Computed values

When Ruddlesden-Popper strontium orthostannate (I4/mmm) (under biaxial strain of +2% in the (100) plane) is calculated with PET-OMAD-S (machine-learned potential), the ΔE vs. the undeformed cell is 9.492 meV/atom and the average of the two in-plane principal stresses (tension taken as positive) is 4.957 GPa.
We ran SevenNet-0 (machine-learned potential) on MgCdTe2 (P3m1) (under +3% shear between [1-100] and [0001]) and found that its ΔE vs. the undeformed cell is 0.958 meV/atom and its shear stress is 0.288 GPa.
When MgZnO2 (R-3m) (under biaxial strain of +1.5% in the (0001) plane) is calculated with SevenNet-l3i5 (machine-learned potential), the ΔE vs. the undeformed cell is 4.251 meV/atom and the average of the two in-plane principal stresses (tension taken as positive) is 4.521 GPa.
When CdHg2ZnS4 (Amm2) (+1.5% biaxial strain in the (100) plane) is calculated with PET-OMAD-S+D3(BJ) (machine-learned potential), the ΔE vs. the undeformed cell is 3.056 meV/atom and the average of the two in-plane principal stresses (tension taken as positive) is 1.457 GPa.
We ran PET-OMat-S (machine-learned potential) on MgZnSiGeO6 (R3) (+1% [0001] uniaxial strain, lateral dimensions fixed) and found that its ΔE vs. the undeformed cell is 0.834 meV/atom and its applied uniaxial stress (σ > 0 for tension) is 2.719 GPa.
We ran SevenNet-l3i5 (machine-learned potential) on copper gallium sulfide (R-3m) (under biaxial strain of +1.5% in the (0001) plane) and found that its ΔE vs. the undeformed cell is 3.253 meV/atom and its average of the two in-plane principal stresses (tension taken as positive) is 2.138 GPa.
When BaCaTi2O6 (P4/mmm) (+2.4% biaxial strain in the (110) plane) is calculated with PET-OMat-S (machine-learned potential), the ΔE vs. the undeformed cell is 14.33 meV/atom and the average of the two in-plane principal stresses (tension taken as positive) is 7.402 GPa.
When CSi2 (P-3m1) (+1.5% uniaxial strain along [11-20], other dimensions held) is calculated with Tersoff (force field), the ΔE vs. the undeformed cell is 2.930 meV/atom and the applied uniaxial stress (σ > 0 for tension) is 4.873 GPa.
We ran rigid-ion Morse (force field) on SnSi3O8 (P3) (under biaxial strain of +3% in the (0001) plane) and found that its ΔE vs. the undeformed cell is 13.05 meV/atom and its average of the two in-plane principal stresses (tension taken as positive) is 3.594 GPa.
We ran PET-MAD-S 1.6 (machine-learned potential) on LiLu4AlSe8 (F-43m) (-2.4% biaxial strain in the (110) plane) and found that its ΔE vs. the undeformed cell is 8.751 meV/atom and its average of the two in-plane principal stresses (tension taken as positive) is -2.253 GPa.
We ran PET-OMat-S (machine-learned potential) on 3C-SiC (F-43m) (-1% biaxial strain in the (111) plane) and found that its ΔE vs. the undeformed cell is 3.816 meV/atom and its average of the two in-plane principal stresses (tension taken as positive) is -5.977 GPa.
When In3GaO6 (R3) (under +2.4% shear between [0001] and [11-20]) is calculated with PBE, the ΔE vs. the undeformed cell is 1.295 meV/atom and the shear stress is 1.390 GPa.
We ran PBEsol on GaAlB2N4 (Cm) (+3% [001] uniaxial strain, lateral dimensions fixed) and found that its ΔE vs. the undeformed cell is 12.05 meV/atom and its applied uniaxial stress (σ > 0 for tension) is 15.53 GPa.
When potassium bifluoride (I4/mcm) (under uniaxial strain of +1.5% in the [100] direction) is calculated with PET-OMat-S+D3(BJ) (machine-learned potential), the ΔE vs. the undeformed cell is 0.365 meV/atom and the applied uniaxial stress (σ > 0 for tension) is 0.562 GPa.
We ran PBEsol on barium antimonate (P-31m) (under biaxial strain of -0.8% in the (0001) plane) and found that its ΔE vs. the undeformed cell is 1.649 meV/atom and its average of the two in-plane principal stresses (tension taken as positive) is -2.016 GPa.
We ran PBEsol on a sheet of In4Ga2Se5S (+0.75% biaxial strain in its plane) and found that its ΔE vs. the undeformed cell is 0.761 meV/atom and its avg. in-plane σ2D (tension > 0) is 0.564 N/m.
When Cd2Zn2S3Se (P3m1) (+2.4% uniaxial strain along [1-100]) is calculated with Stillinger-Weber (force field), the ΔE vs. the undeformed cell is 3.927 meV/atom and the applied uniaxial stress (σ > 0 for tension) is 2.352 GPa.
We ran GFN1-xTB (tight binding) on Sn3Ge5 (P3m1) (+2.25% uniaxial strain along [11-20]) and found that its ΔE vs. the undeformed cell is 1.355 meV/atom and its applied uniaxial stress (σ > 0 for tension) is 0.806 GPa.
We ran PET-OMat-S (machine-learned potential) on neodymium cuprate (I4/mmm) (under uniaxial strain of +4.5% in the [100] direction) and found that its ΔE vs. the undeformed cell is 12.05 meV/atom and its applied uniaxial stress (σ > 0 for tension) is 6.196 GPa.
We ran MACE-MPA-0 (machine-learned potential) on BiVN2F2 (Cmmm) (under +4.5% shear between [001] and [100]) and found that its ΔE vs. the undeformed cell is 6.014 meV/atom and its shear stress is 2.962 GPa.
We ran Tersoff (force field) on Ge2Si (Imma) (+0.75% shear strain between [001] and [100]) and found that its ΔE vs. the undeformed cell is 0.260 meV/atom and its shear stress is 0.511 GPa.
We ran r2SCAN+D3(BJ)-ATM+SOC on Li2ZrTeO6 (R3) (under biaxial strain of -0.8% in the (0001) plane) and found that its ΔE vs. the undeformed cell is 1.009 meV/atom and its average of the two in-plane principal stresses (tension taken as positive) is -1.918 GPa.
When high quartz (silica) (+3% equibiaxial strain in (0001), other strain components zero) is calculated with PET-MAD-S 1.6 (machine-learned potential), the ΔE vs. the undeformed cell is 21.23 meV/atom and the average of the two in-plane principal stresses (tension taken as positive) is 8.022 GPa.
We ran CHGNet 0.3.0+D3(BJ) (machine-learned potential) on Al4Te2SeS (P3m1) (under biaxial strain of +3% in the (0001) plane) and found that its ΔE vs. the undeformed cell is 8.867 meV/atom and its average of the two in-plane principal stresses (tension taken as positive) is 1.649 GPa.
When half-Heusler TiPtGe (F-43m) (+0.5% biaxial strain in the (111) plane) is calculated with PBE, the ΔE vs. the undeformed cell is 0.789 meV/atom and the average of the two in-plane principal stresses (tension taken as positive) is 1.391 GPa.
We ran MACE-MPA-0 (machine-learned potential) on NbTi3C4 (R-3m) (-1% biaxial strain in the (0001) plane) and found that its ΔE vs. the undeformed cell is 3.739 meV/atom and its average of the two in-plane principal stresses (tension taken as positive) is -5.840 GPa.
When GaAlN2 (Cm) (under biaxial strain of +1% in the (100) plane) is calculated with PET-OMat-S (machine-learned potential), the ΔE vs. the undeformed cell is 2.530 meV/atom and the average of the two in-plane principal stresses (tension taken as positive) is 3.559 GPa.
We ran PET-MAD-S 1.6+D3(BJ) (machine-learned potential) on Ba3ZrTi2O9 (P-3m1) (under +3% shear between [0001] and [1-100]) and found that its ΔE vs. the undeformed cell is 4.086 meV/atom and its shear stress is 3.317 GPa.
We ran PBEsol on In4Ga3As7 (R3m) (-3% equibiaxial strain in (0001), other strain components zero) and found that its ΔE vs. the undeformed cell is 22.11 meV/atom and its average of the two in-plane principal stresses (tension taken as positive) is -4.913 GPa.
We ran MACE-MPA-0 (machine-learned potential) on CuPt-ordered Ga2PAs (R3m) (+2% equibiaxial strain in (0001), other strain components zero) and found that its ΔE vs. the undeformed cell is 9.569 meV/atom and its average of the two in-plane principal stresses (tension taken as positive) is 3.279 GPa.
When LiLaBi2O7 (I-4m2) (under +1.8% shear between [100] and [001]) is calculated with LDA, the ΔE vs. the undeformed cell is 0.273 meV/atom and the shear stress is 0.354 GPa.
We ran WC on rhombohedral aluminum carbide (under biaxial strain of -1.5% in the (0001) plane) and found that its ΔE vs. the undeformed cell is 7.342 meV/atom and its average of the two in-plane principal stresses (tension taken as positive) is -6.971 GPa.